Calculations on InGa2P3 (Imm2) with r²SCAN+rVV10 yield a theoretical electronic band gap of 1.7 eV.
With DD-r²SCANH with spin-orbit coupling, we obtain for CuGaTeS (Cc) a theoretical electronic band gap of 1.5 eV.
With HSE06 hybrid DFT, we obtain for K2CoPt2S4 (C2/m) a theoretical electronic band gap of 1.9 eV.
Calculations on Cs2MnAl(CN)6 (Fm-3m) with r²SCAN+rVV10 yield a theoretical electronic band gap of 3.5 eV.
With r2SCAN meta-GGA, we obtain for CoBe2Al4 (Cmcm) a theoretical electronic band gap of 0.0 eV.
With HSE06 hybrid DFT, we obtain for TcTeSe (F-43m) a theoretical electronic band gap of 0.4 eV.
Calculations on MgS2O6Cl2 (P-3) with HSE06 hybrid DFT yield a theoretical electronic band gap of 6.4 eV.
Calculations on scandium aluminate (P63cm) with r2SCAN meta-GGA yield a theoretical electronic band gap of 5.2 eV.
With r2SCAN meta-GGA, we obtain for GaO (Imm2) a theoretical electronic band gap of 2.1 eV.
Calculations on LiSbO2 (P21/c) with HSE06 hybrid DFT yield a theoretical electronic band gap of 3.8 eV.
With HSE06 hybrid DFT, we obtain for Pb2HfTiO6 (Pc) a theoretical electronic band gap of 3.8 eV.
Calculations on TiN2O2F6 (P-3m1) with HSE06 hybrid DFT yield a theoretical electronic band gap of 4.6 eV.